Simulation summary

| Crystal | Symmetry | System | Theory | Remark | A_iso(¹³C) [MHz] | Anisotropic ¹³C HFC A_aniso (A∥ = A_iso + 2A_aniso) [MHz] |
|---|---|---|---|---|---|---|
| 4H-carborundum | - | (Al_Si + F_i) complex, 4H polytype, charge -1, spin 1/2, on the hexagonal site of Si, about C1 symmetry, nucleus: C with 4 Si at 1.88 to 1.89 Å, 2.8 Å from the atom with the most spin | r²SCAN on HSE06 geometries | this charge is never the stable one; in a test radical the isotropic part was over 25% off the all-electron value | 24.7 | 6.79 |
| carbon (C) | Fd-3m, No. 227 | (Si_C + V_C) complex, charge +1, spin 1/2, about C2h symmetry, nucleus: C with 4 C at 1.52 to 1.55 Å, 1.52 Å from the atom with the most spin, mean of 4 alike | r²SCAN on HSE06 geometries | in a test radical the isotropic part was over 25% off the all-electron value | -4.20 | 2.16 |